Computed values

Formula, Case, Theory, Remark, Result
"Si0.5Ge0.5(100), with OH on each dimer's Si and H on its Ge, on alternate sides of the row", "reaction Ge-H* + MoOCl4 → Ge-Cl* + MoHOCl3, 1.22 nm² cell", optB88-vdW//r2SCAN+rVV10, r2SCAN+rVV10 missed its lab check on barriers; an electron probably moves on adsorption; one random arrangement of the alloy, Ea from the adsorbed state 1.02 eV
"hydroxylated m-HfO2(-111) (2.3 terminal OH/nm², 2.3 bridging OH/nm²)", "reaction MoO2Cl2 → MoO2Cl* + Cl* at a full inhibitor layer of (dimethylamino)trimethylsilane (bound by SiMe3(NMe2) + H* → SiC3H9* + C2H7N; 3.1 per nm²), lateral cell area 1.31 nm², under 10 Pa of gas", transition-state theory on optB88-vdW//r2SCAN+rVV10, "not checked against measurements; from a constrained structure, not a true saddle; the top may be a constrained point on the way into the layer; the top of the way in, as none of the reaction's own was located; with estimated vibrations", "Arrhenius activation energy at 400 °C, relative to the adsorbed state 0.84 eV; log10 of the surface reaction rate constant relative to the adsorbed state, k in s⁻¹, T = 400 °C 4.8; log10 of the site-normalised forward rate (s⁻¹) at 400 °C, reverse step neglected -5.1"
"4H-SiC(0001), with one OH on each top Si atom", "reaction O-H* + RuCp2 → O-Ru(C5H5)* + CpH (RuCp2 = bis(cyclopentadienyl)ruthenium), 0.98 nm² cell, gas at 10 Pa", transition-state theory on rev-vdW-DF2//r2SCAN+rVV10, this method missed its lab check on sticking probabilities; a lower path may exist; on the hexagonally stacked one of this polytype's two terraces, "Arrhenius activation energy at 250 °C, relative to the adsorbed state 2.89 eV; log10 of the surface reaction rate constant relative to the adsorbed state, k in s⁻¹, T = 250 °C -15.4; log kb (base 10, backward reaction, s⁻¹) at 250 °C -0.5; lg of the reactive collision probability at the surface at 250 °C -28.4"
bare W(110) surface, "reaction [C4H11O3Si]H* + HfCp(NMe2)3 → [C4H11O3Si]Hf(C5H5)(NMe2)2* + HNMe2 (HfCp(NMe2)3 = (cyclopentadienyl)tris(dimethylamido)hafnium) at a full inhibitor layer of butyltrihydroxysilane (bound by Si(nBu)(OH)3 → SiC4H11O3* + ½ H2; 5.4 per nm²), lateral cell area 1.48 nm², under 10 Pa of gas", transition-state theory on rev-vdW-DF2//r2SCAN+rVV10, "not checked against measurements; from a constrained structure, not a true saddle; the final products' energy is unknown; with estimated vibrations", "common logarithm of the net per-site reaction rate in s⁻¹ at 150 °C, competition from other reactions ignored -65.6; common logarithm of the net per-site reaction rate in s⁻¹ at 250 °C, competition from other reactions ignored -54.5; common logarithm of the net per-site reaction rate in s⁻¹ at 350 °C, competition from other reactions ignored -46.8"
"Ge(100)-(2×1), with one H on each dimer atom", "reaction Ge-H* + Ru(EtCp)2 → Ge-Ru(EtCp)* + EtCpH (Ru(EtCp)2 = bis(ethylcyclopentadienyl)ruthenium), 1.28 nm² cell, gas at 10 Pa", transition-state theory on rev-vdW-DF2//r2SCAN+rVV10, this method missed its lab check on sticking probabilities; a lower path may exist; with estimated vibrations, "common logarithm of the net per-site reaction rate in s⁻¹ at 150 °C, competition from other reactions ignored -17.2; common logarithm of the net per-site reaction rate in s⁻¹ at 250 °C, competition from other reactions ignored -13.1; common logarithm of the net per-site reaction rate in s⁻¹ at 350 °C, competition from other reactions ignored -10.2; common logarithm of the net per-site reaction rate in s⁻¹ at 450 °C, competition from other reactions ignored -8.2"
bare Cu(100) surface, "MoCl5 adsorbed on a full inhibitor layer of butanethiol (bound by BuSH → C4H9S* + ½ H2; 5.9 per nm²), 1.01 nm² surface unit cell", rev-vdW-DF2//r2SCAN+rVV10, "not checked against measurements; the adsorbed precursor is ionized, so this holds only at about one per cell", "adsorption energy for molecular (undissociated) adsorption, negative if favorable -1.13 eV"
bare Ru(0001) surface, "reaction TiBr4 → TiBr3* + Br* at a full inhibitor layer of (dimethylamino)trimethylsilane (bound by SiMe3(NMe2) → SiC5H14N* + ½ H2; 1.9 per nm²), 1.57 nm² surface unit cell", optB88-vdW//r2SCAN+rVV10, "not checked against measurements; the inhibitors move aside, over an unknown barrier", E(adsorbed products) − E(separated reactants) -2.43 eV
"TiN (100), bare", "reaction [C6H5N]H* + WOCl4 → [C6H5N]WOCl3* + HCl at a full inhibitor layer of aniline (bound by aniline → C6H6N* + ½ H2; 4.5 per nm²), less one molecule per cell,, 1.78 nm² surface unit cell", r2SCAN+rVV10, not checked against measurements, E(separated products) − E(separated reactants) -2.58 eV
a-SiO2 slab with 4.1 surface OH per nm², "reaction C2F3O2* + H2O → CF3COOH + OH* at a full inhibitor layer of CF3COOH (bound by CF3COOH + OH* → C2O2F3* + H2O; 3.4 per nm²), 1.45 nm² surface unit cell", r2SCAN+rVV10, one patch of a glass that a learned potential made; the slab has a lower form, "length of the O-Si bond created by the reaction, measured in the product 1.61 Å"
"model ruthenium native oxide, disordered RuO2 on Ru(0001), OH density 3.8 per nm²", "reaction O-H* + MoO2Br2 → O-MoOBr2(OH)*, lateral cell area 1.57 nm², under 10 Pa of gas", transition-state theory on rev-vdW-DF2//r2SCAN+rVV10, "this method missed its lab check on sticking probabilities; a structure isn't fully relaxed; includes a change of the surface's moments; its electronic state is in doubt; one patch of a glass that a learned potential made; other bonds change too; the adsorbed molecule has a nearly broken bond; the product can fall back, so it assumes a further step that takes 1 s; with estimated vibrations", "common logarithm of the net per-site reaction rate in s⁻¹ at 150 °C, competition from other reactions ignored -7.7; common logarithm of the net per-site reaction rate in s⁻¹ at 250 °C, competition from other reactions ignored -6.3; common logarithm of the net per-site reaction rate in s⁻¹ at 350 °C, competition from other reactions ignored -7.0; common logarithm of the net per-site reaction rate in s⁻¹ at 450 °C, competition from other reactions ignored -8.0"
a-Ta2O5 slab with 4.7 surface OH per nm², "reaction O-[C3H9Si]* + MoCl5 → O-MoCl4* + [C3H9Si]Cl at a full inhibitor layer of (dimethylamino)trimethylsilane (bound by SiMe3(NMe2) + H* → SiC3H9* + C2H7N; 3.9 per nm²), lateral cell area 1.27 nm², under 10 Pa of gas", transition-state theory on HSE06-D3(BJ)//r2SCAN+rVV10, not checked against measurements; a higher saddle may lie on the way; an unconfirmed saddle; one patch of a glass that a learned potential made; other bonds change too; the slab has a lower form; with estimated vibrations, "log10 of the surface reaction rate constant relative to the adsorbed state, k in s⁻¹, T = 400 °C -8.2"
OH-terminated a-MoO3 (4.1 OH/nm²) as a model for molybdenum native oxide, "reaction [C2H3O2]* + MoO2Cl2 → Cl* + [C2H3O2]MoO2Cl* at a full inhibitor layer of acetic acid (bound by AcOH + OH* → C2H3O2* + H2O; 4.1 per nm²), less one molecule per cell,, 1.46 nm² surface unit cell", optB88-vdW//r2SCAN+rVV10, not checked against measurements; a structure isn't fully relaxed; one patch of a glass that a learned potential made; the reference layer relaxed to a lower form, E(adsorbed products) − E(separated reactants) -0.80 eV
"CoSi2(111) terminating in a Si-Co-Si sandwich layer, without adsorbates", "reaction Hf(NMe2)4 → Hf(NMe2)3* + NMe2* (Hf(NMe2)4 = tetrakis(dimethylamido)hafnium) at a full inhibitor layer of butanethiol (bound by BuSH → C4H9S* + H*; 3.6 per nm²), less one molecule per cell,, 1.10 nm² surface unit cell", rev-vdW-DF2//r2SCAN+rVV10, not checked against measurements; an unconfirmed saddle, "ETS relative to the separated reactants 0.64 eV; Ea from the adsorbed state 1.63 eV; shift of the transition-state energy by the inhibitor, inhibited less uninhibited surface, each at its best site 3.24 eV"
"a-Al2O3, 7.2 OH·nm⁻², with O-Ru(C5H5)* from ruthenocene (O-H* + RuCp2 → O-Ru(C5H5)* + CpH)", "H2 adsorbed, lateral cell area 1.11 nm², under 10 Pa of gas", transition-state theory on optB88-vdW//r2SCAN+rVV10, not checked against measurements; a bond of the adsorbed molecule is much longer than in the gas; one patch of a glass that a learned potential made; the slab has a lower form, "log10 of the equilibrium fractional coverage by the intact molecule at 250 °C, ignoring reactions -10.2"
"AlN(0001), with NH2 on three in four of the top Al atoms and NH3 on the rest, carrying the product of Mo(MeCp)(CO)2(NO) → Mo(MeCp)(CO)(NO)* + CO", "reaction Mo(MeCp)(CO)(NO)* + H2 → MoH(CO)(NO)* + MeCpH, 1.00 nm² surface unit cell", HSE06-D3(BJ)//r2SCAN+rVV10, not checked against measurements; the adsorbed and transition states count from slightly different forms of the surface; the polar slab has an unscreened field; the reference surface relaxed to a lower form, Ea from the adsorbed state 1.46 eV
"amorphous Si3N4 with 4.3 NH2 and 4.3 NH per nm², carrying the product of Ru(PhEt)(Et-chd) → Ru(PhEt)* + Et-chd", "reaction Ru(PhEt)* + H2 → Ru(PhEt)(H2) (which leaves the surface, with the co-reactant's H-H bond parted), 1.16 nm² cell", r2SCAN+rVV10, its edge-sharing tetrahedra may be unusually reactive; one patch of a glass that a learned potential made; the precursor's own reaction is doubtful; the reference surface relaxed to a lower form; the slab has a lower form; the surface rearranged as it relaxed, "length of the Ru-H bond created by the reaction, measured in the product 1.55 Å"
"model of the native oxide film on cobalt, wurtzite CoO(0001) with bridging OH at a surface density of 5.7 nm⁻²", "reaction O-H* + RuCpEt(CO)2 → O-Ru(C5H5)(CO)2* + C2H6 (RuCpEt(CO)2 = dicarbonyl(cyclopentadienyl)(ethyl)ruthenium), 1.40 nm² surface unit cell", r2SCAN+rVV10, this method missed its lab check on barriers, Ea from the adsorbed state 1.64 eV; ETS relative to the separated reactants 0.77 eV
bare Ru(0001) versus amorphous SiO2 with 4.1 OH per nm², "initial uptake of trihydrido(trimethylamine)aluminium with no inhibitor, precursor at 10 Pa", transition-state theory on rev-vdW-DF2//r2SCAN+rVV10 (no better than guessing on published processes), "this method missed its lab check on sticking probabilities; first steps on ideal surfaces, not a film's selectivity; one patch of a glass that a learned potential made; the slab has a lower form; this approach missed its lab check on selectivity; uptake on Ru(0001) may be too high", log10 of the Ru(0001)/SiO2 uptake rate ratio at 150 °C 0.0; log10 of the Ru(0001)/SiO2 uptake rate ratio at 250 °C 0.0; log10 of the Ru(0001)/SiO2 uptake rate ratio at 350 °C 0.2
Si(100)(2×1) saturated with one OH/H pair per dimer (all OH on one side of the row), "methoxo(methyl)bis(methylcyclopentadienyl)hafnium adsorbed, 1.18 nm² surface unit cell", optB88-vdW//r2SCAN+rVV10, not checked against measurements, "adsorption energy for molecular (undissociated) adsorption, negative if favorable -1.23 eV"
"bare cubic TaN(100), distorted", "reaction hexyne → C6H9* + H* (by C-H scission, on the surface's metal atoms; hexyne = 3-hexyne), 1.54 nm² cell", rev-vdW-DF2//r2SCAN+rVV10, r2SCAN+rVV10 missed its lab check on barriers; a structure isn't fully relaxed; its electronic state is in doubt; the ideal slab's distortion is peculiar to this cell, Ea from the adsorbed state 1.17 eV; ETS relative to the separated reactants -0.90 eV